Computed values

compound; space group; system; theory; remark; result
diamond cubic Si; -; Hf_i, charge +2, spin 1, about C3v symmetry, nucleus: Si with 4 Si at 2.35 to 2.36 Å, 5.96 Å from the atom with the most spin, mean of 3 alike; DD-PBE0 on HSE06 geometries; the ground state is unsure; spin density integrated over the atom's Voronoi cell 0.006 electrons
3C-SiC; F-43m, #216; V_C, 3C polytype, charge +1, spin 1/2, about Cs symmetry, nucleus: Si with 3 C at 1.86 to 1.90 Å, with the most spin; HSE; -; "spin density integrated over the atom's Voronoi cell 0.164 electrons; integrated s spin density inside the atomic PAW sphere 0.015 electrons; p contribution to the site's PAW-sphere spin magnetisation 0.052 electrons; d-projected spin magnetization within the atom's PAW sphere 0.007 electrons"